We ran r2SCAN+rVV10 on rhombohedral ThBa2As2Se [R-3m] and found that its ρ is 6.22 g/cm3 and its energy of cohesion is 5.10 eV atom⁻¹.
We ran r²SCAN on FeB-type LaSi and found that its ρ is 5.35 g/cm3 and its energy of cohesion is 5.10 eV atom⁻¹. In experiments on it, the density is 5.43 g/cm³ (X-ray).
We ran r²SCAN on tetragonal Tl4LiF5 [I4/m] and found that its ρ is 8.38 g/cm3, its E_compound − E_competing phases is 11 meV/atom and its energy of cohesion is 3.56 eV atom⁻¹.
We ran r²SCAN on monoclinic In2Cu2Tl3Li2NaS10 [C2] and found that its ρ is 4.71 g/cm3 and its E_compound − E_competing phases is 29 meV/atom.